Computed values

hybrid DFT (HSE06) predicts that Au on Si's site next to interstitial F in diamond cubic Si (space group Fd-3m) (charge +1, spin 1/2, about Cs symmetry, nucleus: Si with 3 Si at 2.34 Å and 1 Au at 2.46 Å, with the most spin) has a net unpaired spin inside the atomic Voronoi polyhedron of 0.296 electrons, an atomic s spin population ρ_s (PAW sphere) of 0.012 electrons and a p-orbital spin population in the atom's PAW sphere of 0.118 electrons.